Computed values

According to PBEsol, Ca2Cu2AsSb [P-6m2] has a frequency of the lowest Γ-point optical mode (negative values denote imaginary frequencies) of 50.67 cm-1.
According to r2SCAN, the (010) surface plane of orthorhombic NaLiTe [No. 62] (6.8 Å thin film) has a computed band gap of 2.60 eV.
According to LDA, the neutral phosphorus self-interstitial in orthorhombic In7GaP4As4 [No. 25] (vs. pure elements, 32 atoms/cell) (remark: doubtful: it includes the strain energy of another functional's geometry) has an energy of formation of 2.35 eV.
At the r2SCAN level, the (10-10) surface plane of trigonal Mg7In2 [No. 162] (9.5 Å thin film) shows a work function of 3.66 eV.
According to LDA, a neutral aluminum-on-titanium antisite (site 2 of 3) in tetragonal Ti3TaCoAl5 [No. 99] (vs. pure elements, 40 atoms/cell) (remark: doubtful: it includes the strain energy of another functional's geometry) has an energy of formation of 0.39 eV.
According to HSE06, the (10-10) surface of Mn3Rh2Pt [P-3m1] (7.4 Å film) (remark: doubtful: it includes the strain energy of another functional's geometry) has a surface energy γ of 2.05 J/m^2.
At the r²SCAN+SOC level, the (101) surface of Hf4AlP [P4/mcc] (8.2 Å film) shows a work function of 3.58 eV.
According to PBEsol, orthorhombic Ni2CoCu5Al8 [No. 38] has a formation energy of -0.40 eV/atom.
At the HSE12s level, monoclinic CdGeBr4 [No. 12] shows a computed band gap of 3.36 eV.
At the LDA level, the (311) surface plane of Cu3Au-type VIr3 (6.9 Å thin film) shows a work function of 4.79 eV.
According to HSE06, a neutral Se vacancy (site 1 of 2) in Cd4S3Se [R3m] (48-atom cell) has a computed largest eigenvalue gap in the neighborhood of the Fermi level of 1.732 eV and a computed energy gap between occupied and unoccupied states of 1.732 eV.
At the SevenNet-l3i5 (machine-learned potential) level, the (11-20) surface of Nb4AlGeC2 [P-6m2] (4.7 Å film) shows a surface energy γ of 2.24 J/m^2.
At the SG4 level, hafnium at the yttrium position in monoclinic YRh2PtB [No. 10] (1/6 substitution) shows a density of states N(E) averaged over approximately EF ± 0.4 eV of 0.332 states/eV per atom.
At the HSE12s level, the (11-20) surface plane of rhombohedral indium sulphide [No. 167] (9.9 Å thin film) shows a computed lowest direct band-gap energy E_dir of 1.555 eV. When bulk In2S3 (β, I41/amd) is measured, the smallest direct gap is 2.03 eV (300 K, optical).
At the r2SCAN level, L12 MnPd3 [Pm-3m] shows a magnetic moment per atom of 1.26 Bohr magnetons per atom.
According to PBEsol, Sc3InGaN5 [Imm2] has a frequency of the lowest Γ-point optical mode (negative values denote imaginary frequencies) of 12.38 cm-1.
According to PBE0, monoclinic ordered Sn0.125Ge0.875Se [No. 8] (remark: doubtful: it includes the strain energy of another functional's geometry) has a ΔE_mix vs. Pnma SnSe and Pnma GeSe of 0.835 meV atom⁻¹.
According to PBEsol, tetragonal magnesium tin nitride [No. 122] has an orientationally averaged effective hole mass (harmonic average) of 0.346 m_0, a Voigt–Reuss–Hill shear modulus of 59.24 GPa, a Young's modulus (Voigt–Reuss–Hill average) of 154.1 GPa, a second-order elastic constant C11 of 167.1 GPa and a second-order elastic constant C12 of 103.9 GPa.
According to MS-B86bl, a neutral missing indium atom in cubic TaFe4In [No. 216] (vs. pure elements, 24 atoms/cell) has an energy of formation of 3.06 eV.
At the sX-LDA level, the (110) surface plane of tetragonal LiTlSe2 [No. 122] (6.3 Å thin film) shows a computed lowest direct band-gap energy E_dir of 1.777 eV.
According to r²SCAN+rVV10, orthorhombic Ti6SnPb [No. 38] has a mean atomic volume of 17.9 Å^3/atom.
At the BEEF-vdW level, the (001) surface of Ta3Mo [Imma] (9.2 Å film) (remark: doubtful) shows a density of states N(E) averaged over approximately EF ± 0.2 eV of 1.168 states/eV per atom.
At the HSE06 level, tetragonal InBN2 [No. 122] shows a unit cell dimension a of 4.486 Å, a unit-cell edge length c of 7.573 Å, a crystallographic density Dx of 6.696 g/cm^3, a mean NN distance of 1.747 Å and a minimum distance between any two atoms of 1.611 Å.
According to r2SCAN, the (100) surface plane of tetragonal MgNb2Ir2 [No. 127] (11.5 Å thin film) has a mean NN distance of 2.694 Å, a separation of the film's two opposite outermost atomic planes of 10.07 Å and a minimum distance between any two atoms of 2.620 Å.
At the rVV10 level, tetragonal Ca2FeO3Br [No. 129] (remark: not the ground state) shows a frequency of the lowest Γ-point optical mode (negative values denote imaginary frequencies) of 37.18 cm-1.
According to HSE06, Be2Zn3SSe4 [Imm2] has a crystallographic density Dx of 4.686 g/cm^3, a mean NN distance of 2.272 Å, a unit cell dimension a of 3.823 Å, a length of lattice vector b of 19.22 Å, a unit-cell edge length c of 5.423 Å and a Zn–neighbour distance averaged over the 4 closest atoms of 2.411 Å.
According to PBEsol+DMFT, zinc at the nickel position in orthorhombic LaNiO3 [No. 74] (1/8 substitution) has a maximum long-time d-shell magnetic moment in the paramagnetic phase of 1.525 μ_B and a max. d-shell μ_inst of 1.703 μ_B.
According to HSE06, hexagonal La5Pb3S [No. 193] has a density of states N(E) averaged over approximately EF ± 0.4 eV of 0.495 states/eV per atom.
According to LDA, the (100) surface plane of orthorhombic ordered Zr0.5Ti0.5Si2 [No. 51] (7.2 Å thin film) (remark: doubtful: it includes the strain energy of another functional's geometry) has a surface energy γ of 1.89 J/m^2.
According to r2SCAN, a neutral missing carbon atom (next to 2 Nb and 4 Ta) in monoclinic HfTa4Nb2C7 [No. 12] (supercell of 28 atoms) has a mean outward displacement of first-shell atoms from the defect site of 0.078 Å and a greatest distance moved by any host atom of 0.132 Å.
At the vdW-DF-cx level, a film, in (110) orientation, of CaScZnGa (ca. 7 Å thick) shows a density of states N(E) averaged over approximately EF ± 0.2 eV of 0.646 states/eV per atom.
According to r2SCAN, tetragonal MgNbPt2 [No. 123] (remark: doubtful) has an average vF of 6.233 10⁵ m/s.